Computed values

Crystal, Symmetry, Case, Method, Remark, Formation enthalpy [eV]
Sr2NiTaO6, I4/m, "neutral tantalum-on-strontium antisite, 40-site supercell, all Δμ = 0 relative to the elemental phases", WC, doubtful: it includes the strain energy of another functional's geometry, 1.20
Sc2S, P63mc, "neutral scandium vacancy defect (site 2 of 2), in the scandium-rich limit, using a cell of 24 atoms", DFT (r2SCAN), -, 2.21
Rh2Te, P31m, "neutral Te vacancy (site 2 of 2), 27-atom cell, Rh-rich", PET-OMAD-S (machine-learned potential), -, 2.17
Ti2VGe2, P4/mbm, "neutral titanium-on-germanium antisite, 30-site supercell, all Δμ = 0 relative to the elemental phases", r2SCAN+D3(BJ)-ATM+SOC, -, 3.02
Mg3Cd3S4Te2, Cm, "neutral S vacancy (site 3 of 4), 36-atom cell, from the pure elements", BLYP, doubtful: it includes the strain energy of another functional's geometry, 2.37
Y3RhZn2, P4/mmm, "neutral zinc-on-yttrium antisite (14-fold site), 24-site supercell, all Δμ = 0 relative to the elemental phases", DFT (r2SCAN), -, 1.22
Hf2ZrNbS8, Pm, "neutral sulfur vacancy defect (site 5 of 8), 24-site supercell, all Δμ = 0 relative to the elemental phases", rVV10, -, 3.63
PdCu4Sb, F-43m, "neutral palladium-on-antimony antisite, 24-site supercell, all Δμ = 0 relative to the elemental phases", DFT (r2SCAN), -, -0.04
V2Mn3CoSi2, R3m, "neutral Mn vacancy (site 1 of 3), 32-atom cell, from the pure elements", PET-OMat-S (machine-learned potential), -, 1.91
Cs3CoH6, Fm-3m, "neutral hydrogen vacancy defect, 30-site supercell, all Δμ = 0 relative to the elemental phases", DFT (r2SCAN), -, 1.02
Ti3Ir4In, P4/mmm, "neutral indium vacancy defect, 32-site supercell, all Δμ = 0 relative to the elemental phases", DFT (r2SCAN), -, 1.79
La5P4Sb, C2/m, "neutral La vacancy (next to 5 P and 1 Sb), 30-atom cell, from the pure elements", PET-OMAD-S (machine-learned potential), -, 4.49
Zr2Zn3Al3, Pmmm, "neutral zirconium-on-zinc antisite (next to 4 Al, 4 Zn and 4 Zr), 32-site supercell, all Δμ = 0 relative to the elemental phases", BEEF-vdW, doubtful: it includes the strain energy of another functional's geometry, 1.47
HfCoSn, P-62c, "neutral cobalt-on-hafnium antisite, 36-site supercell, all Δμ = 0 relative to the elemental phases", DFT (r2SCAN), doubtful, 2.53
MgLa2Ni4Sb3, P-4m2, "neutral lanthanum vacancy defect, 30-site supercell, all Δμ = 0 relative to the elemental phases", hybrid DFT (HSE06), doubtful: it includes the strain energy of another functional's geometry, 4.27
HfZr5C5, P-1, "neutral zirconium vacancy defect (site 3 of 3), 33-site supercell, all Δμ = 0 relative to the elemental phases", PET-OMat-S (machine-learned potential), -, 6.24
MgZn5S2Se4, Cm, "neutral Zn vacancy (site 3 of 5), 24-atom cell, from the pure elements", rev-vdW-DF2, doubtful: it includes the strain energy of another functional's geometry, 3.77
VTiCN, R3m, "neutral carbon vacancy defect (next to 6 V), 32-site supercell, all Δμ = 0 relative to the elemental phases", PET-OMat-S (machine-learned potential), -, -0.37
Ba2ZnGa4Si3, P-4m2, "neutral Si vacancy (5-fold site), 30-atom cell, from the pure elements", DFT (r2SCAN), -, 1.35
MnRuCoSi, F-43m, "neutral Co-on-Ru antisite, 32-atom cell, from the pure elements", DFT (r2SCAN), -, -0.08
RuRhAl2, Fm-3m, "neutral ruthenium vacancy defect, 32-site supercell, all Δμ = 0 relative to the elemental phases", r2SCAN-L, doubtful: it includes the strain energy of another functional's geometry, 1.47
NaLuPd6O8, Pm-3, "neutral oxygen vacancy defect, 32-site supercell, all Δμ = 0 relative to the elemental phases", BEEF-vdW, -, 2.68
PtAuBi6, C2/m, "neutral platinum vacancy defect, 32-site supercell, all Δμ = 0 relative to the elemental phases", DFT (r2SCAN), doubtful, 1.09
Ti5Nb5Mo2, C2/m, "neutral titanium vacancy defect (next to 3 Mo, 8 Nb and 3 Ti), 36-site supercell, all Δμ = 0 relative to the elemental phases", r2SCAN+D3(BJ)-ATM, -, 2.42